{"formula": "an O vacancy near the interface of Hf0.5Zr0.5O2/SiO2 on Si(001)", "case": "2.8 Å into the amorphous Hf0.5Zr0.5O2 from interface 3, the second interface of SiO2 with Hf0.5Zr0.5O2, at a site bonded to 1 Hf + 3 Zr", "xc": "TASK", "remark": "one site in one model; shallow levels aren't counted; the defect moves or rebonds away from this site; a lower structure may be missing", "stable charge with the Fermi level at the VBM of Si [e]": 2, "stable charge with the Fermi level at the CBM of Si [e]": 0.00}
{"formula": "interstitial H near the interface of SiO2 on Si(001) under 1.5% biaxial compression", "case": "on the a-SiO2 side, 5.7 Å from interface 1, bonds: 1 O at charge +1, 1 Si at charge -1", "xc": "r²SCAN", "remark": "one site in one model; shallow levels aren't counted", "stable charge with the Fermi level at the VBM of Si [e]": 1, "stable charge with the Fermi level at the CBM of Si [e]": -1}
{"formula": "HfO2/SiO2 on Si(110)", "case": "Si dangling bond (backed by three Si, a centre of the Pb family) near the interface, 0.9 Å into the Si from interface 1, the upper (110) face of Si against SiO2", "xc": "HISS", "remark": "one site in one model; shallow levels aren't counted", "stable charge with the Fermi level at the VBM of Si [e]": 1, "stable charge with the Fermi level at the CBM of Si [e]": 0.00}
{"formula": "oxygen vacancy near the interface of silicon (001) with Al2O3", "case": "d = 2.8 Å into a-Al2O3 from interface #1, Si(001) (upper face)/Al2O3, site CN = 3 (to Al)", "xc": "HSE", "remark": "one site in one model; shallow levels aren't counted; a nearby site is lower; a lower state of another sort isn't counted; a lower structure may be missing", "stable charge with the Fermi level at the VBM of Si [e]": 2, "stable charge with the Fermi level at the CBM of Si [e]": 0.00}